Calculated properties

Crystal, Symmetry, Method, Volume per atom [Å3/atom]
GeH3Cl, Cmc21, rVV10, 14.9
Nb₃IrPdIn₃, "P-6, No. 174", PBEsol, 18.1